r2SCAN meta-GGA run on SrTe₂ (strontium telluride) [I4/mcm, No. 140] finished: K_0 = 35 GPa